Simulation summary

| Crystal | Case | Theory | Remark | Result |
|---|---|---|---|---|
| β-trisilicon tetranitride | P(Si), charge -2, spin 1/2, about C1 symmetry, nucleus: P with 2 N at 1.73 to 1.76 Å, part of the defect and with the most spin | DD-PBE0 on HSE06 geometries | this charge is never the stable one; the isotropic part lacks core polarization | isotropic hfcc a(³¹P) 327 MHz; ³¹P dipolar HFC A_dip (A∥ = A_iso + 2A_dip) 261 MHz |
| ZrO2 in the polar orthorhombic Pca2_1 structure with Si replacing 6.25% of the cations, the dopants filling adjacent (001) cation planes of the polar phase in turn | zero stress, Zr30Si2O64 supercell, homogeneous switching with the polar and spacer layers exchanging roles | r²SCAN+rVV10 | this method missed its lab check; real films switch at far lower fields | intrinsic coercive field from the maximum slope of the switching path, forward 4.0 MV/cm; intrinsic coercive field from the maximum slope of the switching path, backward 11.1 MV/cm |